formula	space group	case	functional	result
LiCuAl2Se4	I-4	-	r²SCAN	lowest optical phonon at the zone centre (negative if imaginary) 70.77 cm⁻¹; mean electronic relative permittivity 5.697; long-wavelength refractive index (mean over directions) 2.387; birefringence (extraordinary less ordinary index) -0.015
In4Al2NSbAs4	Pm	+1.5% uniaxial strain along [100]	PET-MAD-S 1.6 (machine-learned potential)	lowest optical phonon at the zone centre (negative if imaginary) 33.59 cm⁻¹
Sn4CdSe5	I4/m	-	PET-OMAD-S (machine-learned potential)	lowest optical phonon at the zone centre (negative if imaginary) 27.76 cm⁻¹
ScWN3	Ama2	on the lattice of YWN3	PBEsol	lowest optical phonon at the zone centre (negative if imaginary) -112.1 cm⁻¹
IrCo4	I4/m	-	r²SCAN	lowest optical phonon at the zone centre (negative if imaginary) 156.2 cm⁻¹
Ti3Mo2Cu	P4/mmm	-	PBEsol	lowest optical phonon at the zone centre (negative if imaginary) 73.09 cm⁻¹; resistivity from phonons at 300 K (in the basal plane) 30.12 μΩ cm; resistivity from phonons at 300 K (along c) 56.28 μΩ cm; electron-phonon coupling constant λ 0.891; electrons' mean free path at 300 K 2.511 nm
Sn2PbSi	P3m1	at 4.5 GPa	r²SCAN	lowest optical phonon at the zone centre (negative if imaginary) 15.27 cm⁻¹
Sc3Ti3Ru2Al4	I4/mmm	+4.5% shear strain between [100] and [001]	PBEsol	lowest optical phonon at the zone centre (negative if imaginary) 124.6 cm⁻¹
MoNiGa	I4mm	on the lattice of TaNiGa	HSE06	lowest optical phonon at the zone centre (negative if imaginary) 140.8 cm⁻¹
ordered SrHf0.5Zr0.5O3	Pm	-	HSE06	lowest optical phonon at the zone centre (negative if imaginary) 51.11 cm⁻¹
ordered TlGaSe1.5Te0.5	R3m	+1.6% biaxial strain in the (0001) plane	rVV10	lowest optical phonon at the zone centre (negative if imaginary) 17.44 cm⁻¹
CuPN2	I-42d	-	PBEsol	lowest optical phonon at the zone centre (negative if imaginary) 118.8 cm⁻¹; mean lattice thermal conductivity at 300 K 16.12 W/(m K); lattice thermal conductivity across the c axis at 300 K 14.73 W/(m K); lattice thermal conductivity along the c axis at 300 K 18.90 W/(m K); mean lattice thermal conductivity at 300 K with a single isotope of each element 16.20 W/(m K)
Lu2Ge2O7	C2/m	on the lattice of Lu2Si2O7	PBEsol	lowest optical phonon at the zone centre (negative if imaginary) -90.76 cm⁻¹; mean electronic relative permittivity 3.646; long-wavelength refractive index (mean over directions) 1.910
TiMo2Al	Ama2	-	PBEsol	lowest optical phonon at the zone centre (negative if imaginary) 118.6 cm⁻¹; electron-phonon coupling constant λ 0.892; electrons' mean free path at 300 K 1.643 nm
As2S2Se	R-3m	on the lattice of Sb2S2Se	PET-OMat-S+D3(BJ) (machine-learned potential)	lowest optical phonon at the zone centre (negative if imaginary) -128.9 cm⁻¹
TiTa3Si2	Fmm2	-	HSE06	lowest optical phonon at the zone centre (negative if imaginary) 115.1 cm⁻¹